| formula | symmetry | case | theory | remark | length of the most stretched Al–N bond at 17.5% shear strain [angstrom] | length of the most stretched Al–N bond at 21% shear strain [angstrom] | length of the most stretched Al–N bond at 22.8% shear strain [angstrom] | length of the most stretched Al–N bond at 24.5% shear strain [angstrom] |
|---|---|---|---|---|---|---|---|---|
| AlN | No. 186 | ordered alloy with B substituting for 1 of 4 Al atoms, wurtzite structure, neutral Al3BN4 supercell, space group Cm, B occupying complete (0001) planes, sheared on (10-10) along [-12-10], all other stress components relaxed | DFT (r2SCAN) | the cell distorts with no load, and only one orientation of that was followed; B has broken a bond, so the cell is no longer wurtzite | 1.896 | 1.902 | 1.905 | 1.907 |